DFT results

PdGeBi in C2/m; DFT-HSE06; density of states within about 0.2 eV of the Fermi level: 0.303 states/eV per atom
monoclinic Hf2TiTe6 in C2/m, No. 12; DFT (LDA); density of states within about 0.2 eV of the Fermi level: 0.363 states/eV per atom